r2SCAN gives Pb2HfZrO6 [Imm2] (remark: doubtful: the cell and its end members may not have kept one structure) a ΔH$_{mix}$ relative to PbZrO$_3$ (Amm2) and PbHfO$_3$ (Amm2) of 0.153 meV/atom.